{"compound": "ferroelectric Pca2_1 Hf₀.₅Zr₀.₅O₂(111) film sandwiched between Ru(0001) electrodes under short-circuit conditions", "system": "6 cation planes thick, ordered alloy, hcp Ru strained to fit the film, abrupt single-domain model, polarization counted from cubic fluorite, with Sr in place of all the outermost cations and 1 O removed for each outermost cation at its top interface, polarized toward the top interface, at the interface that the polarization points away from", "method": "r2SCAN+rVV10", "remark": "not checked against measurements", "interfacial Hf–Ru contact density (Hf in the film, Ru in the electrode) [per nm²]": 15.5, "shortest distance from a film hafnium atom to an electrode ruthenium atom [Å]": 3.00, "mean separation of film Hf and electrode Ru atoms in contact across the interface [Å]": 3.43}